First-principles data

Calculations on Sn3Ge3N8 (R3) (-0.8% biaxial strain parallel to (0001)) with GLLB-SC yield a calculated minimum vertical band gap of 1.944 eV. Calculations on InGa2N3 (I-4m2) (uniaxially strained by +1% along [001]) with PBEsol yield a calculated minimum vertical band gap of 0.627 eV. Calculations on Sn3GeO8 (Pmmm) with HSE06@PBE yield a calculated minimum vertical band gap of 2.608 eV. With HSE06@PBE, we obtain for Al3BN4 (P3m1) a calculated minimum vertical band gap of 6.032 eV.